- N dangling bond (backed by three Ga) near the interface of Al₂SiO₅ on GaN(0001), 1.2 Å into the GaN from interface 2, the N face, (000-1), of GaN against Al2SiO5: HSE06 (remark: one site in one model; this method failed its lab check on Si and SiC) ε(0/-1) − E_VBM, a-Al₂SiO₅ 2.60 eV, thermodynamic transition level (0/-1), energy below the conduction band minimum of amorphous Al₂SiO₅ 3.11 eV